DFT results

monoclinic Y2CuAu (P21/m) | r2SCAN | states at the Fermi level per eV per atom of its element (Y 4d): 1.03 | states at the Fermi level per eV per atom of its element (Cu 3d): 0.061 | states at the Fermi level per eV per atom of its element (Au 5d): 0.043
tetragonal NbFe4Ni15 (P4/mmm) | r2SCAN | states at the Fermi level per eV per atom of its element (Nb 4d): 0.34 | states at the Fermi level per eV per atom of its element (Fe 3d): 0.29 | states at the Fermi level per eV per atom of its element (Ni 3d): 0.58
orthorhombic NiRh2Pt5 (Fmmm) | r2SCAN | states at the Fermi level per eV per atom of its element (Ni 3d): 1.10 | states at the Fermi level per eV per atom of its element (Rh 4d): 1.25 | states at the Fermi level per eV per atom of its element (Pt 5d): 0.86
Sc6OsTe2 (P-62m) | r2SCAN | states at the Fermi level per eV per atom of its element (Sc 3d): 1.01 | states at the Fermi level per eV per atom of its element (Os 5d): 0.53 | states at the Fermi level per eV per atom of its element (Te 5s): 0.006 | states at the Fermi level per eV per atom of its element (Te 5p): 0.054